## NiZn2SeO6 (C2/c)
r²SCAN+U results
B_0: 165 GPa

## TiHfN (Cmmm), elements: metals
r²SCAN results
minimum site-exchange energy of two unlike atoms: 0.40 eV